Relaxed structures from a DFT study of the gas-phase oxidative addition Rh(EtCp)(CO) + CH4 → RhH(EtCp)(CH3)(CO)

They can include metastable forms and fragments. Learned potentials proposed many of the starting structures.

A free molecule (9 C, 13 H, 1 O and 1 Rh atoms, singlet), relaxed in ωB97X-D3(BJ):
24
pbc="F F F"
Rh 0.814 -0.412 -1.049
C 0.572 1.624 -1.375
H 1.288 2.06 -2.086
H 0.673 2.151 -0.412
H -0.442 1.787 -1.77
C -0.578 1.315 2.273
H -1.033 2.223 2.695
H -0.442 0.597 3.098
H 0.42 1.579 1.887
C -1.454 0.733 1.166
H -2.438 0.451 1.58
H -1.655 1.5 0.402
C -0.867 -0.477 0.491
C 0.178 -1.304 0.97
H 0.724 -1.17 1.902
C 0.384 -2.374 0.024
H 1.109 -3.181 0.123
C -0.544 -2.211 -1.031
H -0.647 -2.856 -1.902
C -1.29 -1.012 -0.779
H -2.099 -0.618 -1.392
C 2.638 -0.125 -1.088
O 3.761 0.084 -1.141
H 0.931 -0.364 -2.587

An intermediate (9 C, 13 H, 1 O and 1 Rh atoms, singlet), relaxed in ωB97X-D3(BJ):
24
pbc="F F F"
Rh 0.53 0.703 -0.374
C -2.757 -0.978 0.485
H -2.716 -0.228 -0.319
H -2.619 -1.97 0.026
H -3.765 -0.955 0.926
C -1.696 -0.703 1.547
H -1.764 -1.465 2.344
H -1.891 0.266 2.035
C -0.278 -0.7 1.034
C 0.261 -1.542 -0.006
H -0.302 -2.209 -0.657
C 1.64 -1.261 -0.08
H 2.337 -1.68 -0.806
C 2.011 -0.389 1.019
H 3.019 -0.042 1.241
C 0.843 -0.067 1.721
H 0.763 0.565 2.605
C -0.861 1.895 -0.555
O -1.735 2.637 -0.664
C 1.783 1.6 -2.314
H 2.839 1.344 -2.464
H 1.513 2.505 -2.872
H 1.698 1.904 -1.216
H 1.149 0.77 -2.657
